First-principles data

We ran GGA-PBEsol on MnCoSb4 (P2/m) and found that its distance from manganese to the closest atom in its first coordination shell is 2.583 angstrom and its longest Mn bond length in the first coordination shell is 2.607 angstrom. We ran GGA-PBEsol on Fe2Mn (C2/m) and found that its distance from manganese to the closest atom in its first coordination shell is 2.441 angstrom and its longest Mn bond length in the first coordination shell is 2.457 angstrom. We ran GGA-PBE on MoMn3O8 (P2/m) and found that its distance from manganese to the closest atom in its first coordination shell is 1.873 angstrom and its longest Mn bond length in the first coordination shell is 1.974 angstrom.